formula, case, method, remark, result
one additional C atom incorporated in an amorphous Ta50C25N25 matrix, "in one cell, at the most stable site, with nearby atoms Ta 2.21, Ta 2.22, Ta 2.30, Ta 2.30, Ta 2.31, Ta 2.35 Å away, without zero-point energy", PBEsol on rescaled r2SCAN geometries, not checked against measurements; a learned potential made the glass, "E_sol per atom at the most stable site, diamond reference -0.49 eV"
one additional O atom incorporated in an amorphous Ir45Ta55 matrix, "in one cell, at the most stable site, with nearby atoms Ta 2.10, Ta 2.12, Ta 2.16, Ta 2.23, Ta 2.50 Å away, without zero-point energy", PBEsol on rescaled r2SCAN geometries, "not checked against measurements; the glass itself settled at a site, which makes this unsure; a most stable site has a host atom moved to another place, and a lower one may have been missed; a learned potential made the glass", "solution energy E_sol at the lowest-energy site (per atom, referenced to triplet O2 gas) -4.12 eV"
one additional C atom incorporated in an amorphous W2C matrix, "in one cell, at the most stable site, with nearby atoms W 2.03, W 2.07, W 2.09, W 2.12, W 2.18 Å away, without zero-point energy", r²SCAN, not checked against measurements; a learned potential made the glass, "E_sol per atom at the most stable site, diamond reference -0.35 eV"